First-principles data

* Nb₃W₂Mo₄ (space group #164): DFT (r2SCAN) reflectivity for light of wavelength 450 nm 59 %, reflectivity for light of wavelength 550 nm 57 %, reflectivity for light of wavelength 633 nm 61 %, reflectivity for light of wavelength 650 nm 61 %
* BaMg₂PdZn (space group #123): DFT (r2SCAN) average Bader volume of Ba 31.8 Å^3, average Bader volume of Mg 12.5 Å^3, average Bader volume of Pd 47.2 Å^3, average Bader volume of Zn 25.6 Å^3
* PdAgZn₄ (space group #216): DFT (r2SCAN) DOS at the Fermi level 0.30 per eV per atom
* Li₈Pb₂Mn₂O₁₁ (space group #1): r²SCAN+U average volume per atom 10 Å³ per atom